Calculated properties

We ran r2SCAN on CuMg(SeO3)2 (C2/m) and found that its vibrational contribution to the free energy at 50 K is 68 meV/atom, its vibrational contribution to the free energy at 100 K is 67 meV/atom, its vibrational contribution to the free energy at 200 K is 57 meV/atom, its vibrational contribution to the free energy at 298 K is 39 meV/atom, its vibrational contribution to the free energy at 600 K is -50 meV/atom and its vibrational contribution to the free energy at 1000 K is -222 meV/atom.